{"formula": "C", "sg": "Fd-3m", "case": "complex formed by a native carbon interstitial and a substitutional arsenic dopant, charge 0, spin 1/2, about Cs symmetry, nucleus: C with 4 C at 1.38 to 1.55 Å, 1.38 Å from the atom with the most spin", "xc": "HSE", "remark": "its atoms moved far from the named sites", "isotropic ¹³C hyperfine coupling a [MHz]": -24.4, "axial ¹³C hyperfine coupling b (A∥ = a + 2b) [MHz]": -1.79, "net spin on the atom (in its Voronoi cell) [electrons]": 0.002, "net s spin on the atom (in its PAW sphere) [electrons]": -0.004, "net p spin on the atom (in its PAW sphere) [electrons]": -0.015}
{"formula": "4H-SiC", "case": "complex formed by a magnesium substitutional on silicon and a chlorine substitutional on carbon, 4H polytype, charge 0, spin 1/2, on the hexagonal site of C and the quasi-cubic site of Si, about C1 symmetry, nucleus: C with 4 Si at 1.85 to 1.90 Å, 4.36 Å from the atom with the most spin", "xc": "HSE", "isotropic ¹³C hyperfine coupling a [MHz]": 27.4, "axial ¹³C hyperfine coupling b (A∥ = a + 2b) [MHz]": 1.07, "net spin on the atom (in its Voronoi cell) [electrons]": 0.013, "net s spin on the atom (in its PAW sphere) [electrons]": 0.004, "net p spin on the atom (in its PAW sphere) [electrons]": 0.005}